{"formula": "a free-standing (010) film of 3 cation layers cut from monoclinic (P21/c) HfO2", "case": "bare", "xc": "one-shot HSE06 on r²SCAN+rVV10 orbitals and geometries", "remark": "not checked against measurements; it may have no barrier to the lower form; only metastable", "surface energy (mean of both faces) [J/m2]": 2.15, "energy relative to the bulk monoclinic (P21/c) phase [meV per cation]": 1176.5}
{"formula": "CF₄ on TiN(111) terminated by a complete O layer in the following N positions, with H on one third of the O", "case": "coverage 1.08 × 10¹⁴ cm⁻², molecular state", "xc": "r²SCAN+rVV10", "remark": "not checked against measurements; an idealized termination", "adsorption energy (negative if bound) [eV]": -0.29}
{"formula": "the reaction SiICH3* → CH3* + SiI* on Mo(110)", "xc": "harmonic transition-state theory on r²SCAN+rVV10//rev-vdW-DF2", "remark": "the same calculation in rev-vdW-DF2 missed its lab check on barriers; only an estimate, as no saddle converged; a reactant or product has no intact minimum", "log10 of the backward rate constant in s⁻¹ (300 °C, per site at unit coverages)": 2.4}
{"formula": "one Al dopant at a first-layer Ru lattice site of the Ru(101̄0) slab", "xc": "BEEF-vdW on rescaled rev-vdW-DF2 geometries", "remark": "the same calculation in rev-vdW-DF2 missed its lab check on pure metals", "substitution energy (Al taken from solid Al, Ru returned to solid Ru) [eV]": -1.73, "segregation energy (from the like site 4.6 Å deep, negative if this site is favored) [eV]": -1.05}
{"formula": "aqueous cleavage of the In-N bond of [In(OH)3-NH2]⁻ (a cluster model of InN in an alkali) by water", "case": "+3 explicit H2O, pure H2O, hydrolysis", "xc": "ωB97M-V/SMD//B3LYP-D4", "remark": "this method missed its lab check; includes the metal's uptake of water; the metal may hold too few waters", "Gibbs energy of the reactant complex relative to the separated reactants (25 °C) [kJ/mol]": -58.2, "Gibbs energy of the transition state relative to the separated reactants (In-N breaks, 25 °C) [kJ/mol]": -29.6, "Gibbs energy of the product complex relative to the separated reactants (25 °C) [kJ/mol]": -34.1}
{"formula": "amorphous InGaZnO₄ quenched at 3 K/ps", "case": "O atom (bonded to 1 In, 1 Ga and 1 Zn at 1.81 to 2.05 Å), melt-quench model no. 3, without defects", "xc": "LAK on r²SCAN geometries", "remark": "such values missed their lab check; a learned potential made the glass", "quadrupole coupling C_Q of ¹⁷O [MHz]": 5.37}
{"formula": "the first transition state in the aqueous cleavage of the Si-O bond of Si(OH)3-OH by H2O2 (keeping its O-O bond)", "case": "3 further explicit waters, etchant at 1 mol/L, associative path; at this point: Si-O forms and H transfer", "xc": "ωB97M-V/SMD//B3LYP-D4", "Si-O Wiberg bond order (bond to the leaving group)": 0.66, "intrinsic atomic orbital charge on the central Si [e]": 1.88, "intrinsic atomic orbital charge on the leaving O [e]": -0.88, "Si-O Wiberg bond order (forming bond)": 0.37}
{"formula": "GaSb", "case": "Ge_Ga, BTE-RTA, T = 300 K, q = +1, n_def = 1e20 cm⁻³, carrier-phonon scattering not included", "xc": "HSE06 (partly with r²SCAN force constants) + T-matrix and Boltzmann transport", "remark": "the same calculation in r2SCAN missed its lab check on dopants that give free carriers; the defect's scattering is probably a little low; the change in the bonds probably reaches beyond the atoms calculated", "phonon frequency (below which 50% of the heat is carried) [THz]": 1.2, "phonon mean free path (below which 50% of the heat is carried) [nm]": 660}